Within DFT (PBEsol), Ba2InGaO5 (space group Cm) (+1% biaxial strain in the (001) plane) is found to have a calculated Eg^dir of 2.072 eV. LaCu2Ga2 (space group P4/nmm) (lattice parameters set to LaIr2Ga2 values) was studied in HSEsol, where its electronic density of states near the Fermi level (within about 0.2 eV) equals 0.520 states/eV per atom. CsYMnCl6 (space group P-31m) was studied in r2SCAN meta-GGA, where its average volume per atom equals 31.2 A^3/atom. Within PBEsol+SOC, RbUO3 (space group Pm-3m) is found to have a net spin moment of 0.15 μ_B/atom. Within r2SCAN meta-GGA, FeMoCo16 (space group C2/m) is found to have an average volume per atom of 11.1 A^3/atom. Sc6ZrSnO2 (space group Cm) was studied in MACE-MPA-0 (machine-learned potential), where its lowest zone-centre optic mode frequency (negative when imaginary) equals 98.16 cm-1. Within r²SCAN+rVV10, Sr4Al5La (space group P4/mmm) is found to have a formation enthalpy of -0.17 eV per atom. Within r²SCAN+SOC, Hf3Ga2 (space group P4/mbm) (+3% (001) biaxial strain) (remark: doubtful) is found to have a strain energy of 7.047 meV atom⁻¹. Co2Ag2Ir3 (space group Cm) was studied in PBEsol+DMFT, where its long-time d-shell moment in the paramagnet (maximum over sites) equals 0.975 Bohr magnetons, its maximum short-time (τ = 0) d-shell moment equals 1.679 Bohr magnetons and its quasiparticle mass renormalisation equals 1.821. Within r2SCAN meta-GGA, Rh4AuSn3 (space group P4/mmm) is found to have a calculated band-gap energy of 0.00 eV. Within rVV10, NiTa2H12 (space group P-1) is found to have a calculated band-gap energy of 0.00 eV. TiTaRe3 (space group Fmm2) (biaxially strained by -3.6% in the (001) plane, cell otherwise fixed) was studied in PET-MAD-S 1.6 (machine-learned potential), where its strain energy equals 65.19 meV atom⁻¹ and its average in-plane normal stress (+ tensile, − compressive) equals -21.25 GPa.